compound & symmetry & case & functional & remark & result \\
\hline
W3Ti5 & Cmmm & - & DFT (PBEsol) & without LO-TO splitting & top zone-centre optical mode 279 cm^-1 \\
InGeSn4Te6 & C2/m & - & DFT (r2SCAN) & - & formation enthalpy -0.23 eV per atom \\
Zr2TiS3H3Br3 & Cm & - & r2SCAN+D3(BJ) & - & a-axis lattice constant 6.021 Å; b lattice parameter 10.43 Å; c-axis length 6.870 Å; calculated density 4.581 g/cc; average distance from each atom to its closest neighbor 2.271 Å; lattice parameter β (conventional cell) 107.0 degrees \\
Cu2YLaO6 & R32 & - & DFT (LDA) & doubtful: the cell and its end members may not have kept one structure & LaCuO3–YCuO3 mixing energy (R-3c endmembers as reference) 13.17 meV/atom \\
HfPdAgGa & F-43m & - & hybrid DFT (HSE06) & without LO-TO splitting & top zone-centre optical mode 147 cm^-1 \\
Zn2MgN2 & P-3m1 & under biaxial strain of +1% in the (0001) plane & hybrid DFT (HSE06) & - & theoretical Eg^dir 1.469 eV \\
Ag2NaPoF & P4/mmm & - & LAK & - & N(E) within ~0.4 eV of EF 0.083 states/eV per atom \\
IrAlLi2O4 & P2/m & under biaxial strain of -1% in the (100) plane & DFT (PBEsol) & - & softest optical mode frequency at q = 0 (negative if unstable) 150.2 cm^-1; mean clamped-ion dielectric constant 4.514; long-wavelength refractive index n∞ averaged over polarisation directions 2.125 \\
HfSc2O2 & Immm & - & hybrid DFT (HSE06) & - & softest optical mode frequency at q = 0 (negative if unstable) 84.09 cm^-1 \\
RhPdCuAl & F-43m & at 6 GPa & hybrid DFT (HSE06) & - & softest optical mode frequency at q = 0 (negative if unstable) 192.8 cm^-1 \\
RuYSi & P4/nmm & - & hybrid DFT (HSE06) & - & softest optical mode frequency at q = 0 (negative if unstable) 129.8 cm^-1 \\
GaB2P3 & P3m1 & +1.6% biaxial strain in the (0001) plane & hybrid DFT (HSE06) & - & theoretical E_gap 0.97 eV \\